## RuSi in Pm-3m, vacancy-mediated migration of Sb, starting from an Sb_Ru–V_Ru pair, whose minimum-energy arrangement puts Sb on the Si sublattice
RPBE on r2SCAN geometries results
remark: not checked against measurements; may not be converged with the cell's size; the host rearranges differently round the pair and the lone vacancy
vacancy–solute binding energy, positive for attraction: 0.62 eV

## amorphous Al₂O₃ with a surface OH density of 7.2 nm⁻², C atom (bonded to H and 2 C; one of 5 alike) of intact adsorbed SiPh(OMe)3, at a coverage of 0.45/nm²
HSE06 ΔSCF on r2SCAN+rVV10 geometries results
remark: its lab check passed, but had no case like this; one small patch, and a learned potential made the glass; the surface is metastable, as it has a lower form
C 1s core ionization energy (relative to the vacuum level of the surface with no adsorbate, calibrated using one experimental peak): 290.27 eV

## Si in Fd-3m, substitutional Ir on the Si site at the Lomer dislocation core, Burgers vector 1/2⟨110⟩, line along ⟨110⟩, glide plane (001), core structure: 5/7 ring, one defect per 15.4 Å of line
HSE06 on r2SCAN geometries results
remark: not checked against measurements; the crystal between the cell's cores is strongly sheared
ground-state charge of the core-segregated defect with E_F at the middle of the band gap: -1 e
thermodynamically stable defect charge state in bulk, midgap Fermi level: 1 e
charge transition level ε(+1/-1) at the dislocation core, relative to the bulk VBM: 0.34 eV
+1/0 charge-state transition energy in the bulk crystal, away from the dislocation, referenced to the bulk valence band edge: 0.61 eV
0/-1 charge-state transition energy in the bulk crystal, away from the dislocation, referenced to the bulk valence band edge: 0.93 eV

## gaseous Sc(NMe2)3, name: tris(dimethylamido)scandium
ωB97X-D3(BJ) results
stockholder (Hirshfeld) charge on Sc: 0.68 e
stockholder (Hirshfeld) charge on each dimethylamido ligand: -0.23 e

## (101) face of α-cristobalite (SiO₂) bearing 4.9 single silanols (≡Si–OH) per square nanometre, reaction O-H* + Ti(OtBu)4 → O-Ti(OtBu)3* + tBuOH (first ligand exchange), in-plane supercell area of 1.63 nm²
HSE06-D3(BJ)//r2SCAN+rVV10 with a ωB97M-V cluster correction results
remark: not checked against measurements
E_ads before reaction (negative = bound): -1.34 eV
net energy change from isolated reactants to isolated products: -1.18 eV
ΔE (separated reactants → adsorbed products, before desorption): -1.06 eV
energy change on desorption of the product molecule (adsorbed → gas): -0.12 eV

## amorphous In-Ga-Zn oxide (In:Ga:Zn = 3:1:2), O atom (bonded to 4 In; 2.68 Å from the defect) at an O vacancy (charge +2; the missing O was bonded to 2 In, 1 Ga and 1 Zn; nearest metals In at 2.0 Å, Ga at 2.1 Å, In at 2.6 Å, Zn at 2.8 Å and Zn at 3.2 Å)
HSE06 on r2SCAN geometries results
remark: such values missed their lab check; a learned potential made the glass; includes a lasting rearrangement of the glass
¹⁷O quadrupole coupling constant (C_Q): 4.39 MHz

## non-crystalline CaMgSi₂O₆, reaction Ca-O + H2 → Ca-H + H-O of one molecule with one Ca-O bond, one Ca–O bond (2.31 Å, chosen for a low saddle-point energy), Ca under attack 6-fold coordinated by O, leaving O shared by 1 Si and 2 Ca at 108° and 132° to the bond
r2SCAN+rVV10 results
remark: a learned potential made the glass
ZPE correction to the energy of the unreacted molecule next to the bond (relative to the free gas and bare glass): 0.14 eV

## GaN, Ca incorporated on the Ga sublattice neighboring Si incorporated on the Ga sublattice, defect charge 0, C1 point symmetry
RPBE at r2SCAN's lattice results
mean separation of the defect's silicon atom from 2 neighbouring nitrogen atoms: 1.748 Å

## the reaction Si2Cl6* → SiCl2SiCl3* + Cl* on Ni-terminated δ-Ni2Si(100) (axes b < a < c) precovered with 1.9 CH2CHCH2 per nm², 1.05 nm² cell
r2SCAN+rVV10//rev-vdW-DF2 results
remark: the same calculation in rev-vdW-DF2 missed its lab check on clean surfaces' barriers; the saddle is mainly another motion than the bond's breaking; the clean surface's value is doubtful
ΔE_TS relative to the clean surface (gas-phase reference for both): 0.07 eV

## gas-phase ion-pair formation e⁻ + Mg(OiPr)2 → Mg(OiPr)⁻ + OiPr⁺ (rearranged) + e⁻
r2SCAN-D4//ωB97X-D3(BJ) results
remark: not checked against measurements
0 K thermochemical threshold energy: 8.39 eV

## hafnon (HfSiO₄), Ge incorporated on the Hf sublattice, charge +1, spin 1/2, about C1 symmetry, nucleus: O with 1 Si at 1.68 Å, 1 Ge at 1.93 Å and 1 Hf at 2.37 Å, 2.62 Å from the atom with the most spin
DD-PBE0 on HSE06 geometries results
isotropic hyperfine interaction with the oxygen-17 nucleus: -6.70 MHz
A_dip(¹⁷O) (A∥ = A_iso + 2A_dip): -3.48 MHz
atomic spin population (Voronoi partitioning): 0.017 electrons

## an O vacancy with added NH near the interface of amorphous HfO2 on amorphous InGaZn4O7, 0.6 Å into the amorphous InGaZn4O7 from interface 1
HISS results
remark: one site in one model; the passivant doesn't stay bonded at the defect; includes a wider rearrangement of the stack; an unsure charge correction; its depth differs with its charge; the same calculation in HSE06 missed its lab check
ε(+6/0) − E_VBM, a-InGaZn₄O₇: 2.35 eV